First-principles data

Task: estimate the rev-vdW-DF2 result for an ordered monolayer of the carboxylic acid C12H25NO2 (R-COOH → RCOO* + ½ H2, R = 11-aminoundecyl) on bare Pt(111) surface (Γ = 4.28 molecules nm⁻², 2/cell).
Answer: number of tail bonds in the gauche conformation 0 per cell, average number of bonds to the surface 2 per molecule and average O(molecule)–Pt(surface) bond distance 2.12 Å

Task: estimate the rev-vdW-DF2 result for an ordered monolayer of the carboxylic acid C11H5F17O2 (R-COOH → RCOO* + ½ H2, R = 1H,1H,2H,2H-perfluorodecyl) on bare Nb(110) (3.72 molecules per nm², 2 per cell) (remark: a carboxylate has bent over, and binds through its carbon too).
Answer: number of tail bonds in the gauche conformation 0 per cell, average number of bonds to the surface 8 per molecule, average O(molecule)–Nb(surface) bond distance 2.22 Å and average C(molecule)–Nb(surface) bond distance 2.50 Å

Q: What does rev-vdW-DF2 give for an ordered monolayer of the alcohol C8H18O (R-OH → RO* + H*, R = octyl, H* on a surface anion) on pristine (110) surface of rutile TiO2 (Γ = 5.23 molecules nm⁻², 2/cell) (remark: sensitive to the slab's thickness; protons moved, so the layer isn't quite the equation's product)?
A: The number of tail bonds in the gauche conformation is 0 per cell, the average number of bonds to the surface is 1 per molecule and the average O(molecule)–Ti(surface) bond distance is 2.35 Å.

Q: What does rev-vdW-DF2 give for an ordered monolayer of the sulfonic acid C4H10O3S (R-SO3H → RSO3* + ½ H2, R = butyl) on bare Al(111) surface (Γ = 3.63 molecules nm⁻², 1/cell)?
A: The number of tail bonds in the gauche conformation is 0 per cell, the average number of bonds to the surface is 2 per molecule and the average O(molecule)–Al(surface) bond distance is 1.94 Å.

Q: What does rev-vdW-DF2 give for an ordered monolayer of the phosphonic acid C11H23O3P (R-PO(OH)2 → RPO3H* + H*, R = undec-10-enyl, H* on a surface anion) on bare monoclinic HfO2(001) substrate (Γ = 2.53 molecules nm⁻², 2/cell) (remark: protons moved, so the layer isn't quite the equation's product; includes a rearrangement of the surface)?
A: The number of tail bonds in the gauche conformation is 0 per cell, the average number of bonds to the surface is 4 per molecule and the average O(molecule)–Hf(surface) bond distance is 2.25 Å.

Task: estimate the rev-vdW-DF2 result for an ordered monolayer of the alcohol C4H10O (R-OH → RO* + H*, R = butyl, H* on a surface anion) on adsorbate-free β-phase Ga2O3(010) (Γ = 2.91 molecules nm⁻², 2/cell).
Answer: number of tail bonds in the gauche conformation 0 per cell, average number of bonds to the surface 1.5 per molecule and average O(molecule)–Ga(surface) bond distance 1.94 Å

Task: estimate the rev-vdW-DF2 result for an ordered monolayer of the carboxylic acid C12H25NO2 (R-COOH → RCOO* + ½ H2, R = 11-aminoundecyl) on bare Au(111) surface (Γ = 4.58 molecules nm⁻², 1/cell) (remark: without the herringbone reconstruction).
Answer: number of tail bonds in the gauche conformation 0 per cell, average number of bonds to the surface 2 per molecule and average O(molecule)–Au(surface) bond distance 2.24 Å

Task: estimate the rev-vdW-DF2 result for an ordered monolayer of the carboxylic acid C13H26O2 (R-COOH → RCOO* + H*, R = dodecyl, H* on a surface anion) on bare monoclinic ZrO2(001) substrate (Γ = 3.73 molecules nm⁻², 1/cell) (remark: includes a rearrangement of the surface).
Answer: number of tail bonds in the gauche conformation 0 per cell, average number of bonds to the surface 3 per molecule and average O(molecule)–Zr(surface) bond distance 2.37 Å